First-principles data

According to PBEsol, Cs2Li2HfSe4 in No. 21 has a B_0 of 17 GPa. According to PBEsol, Zr7Au in No. 123 has a B_0 of 107 GPa. At the MACE-MPA-0 (machine-learned potential) level, BaSrPtO3 in No. 12 shows a B_0 of 90 GPa. At the N12 level, RbB2NbO6 in No. 148 shows a B_0 of 50 GPa. According to PBEsol, Nb4InC2Te in No. 187 has a B_0 of 175 GPa. At the PBEsol level, ZnGePAs in No. 9 shows a B_0 of 76 GPa. According to PET-OMat-S (machine-learned potential), CrCu2ScN in P4/mmm has a B_0 of 122 GPa. At the PET-OMAD-S (machine-learned potential) level, TiNbCN in P4/mmm shows a B_0 of 279 GPa.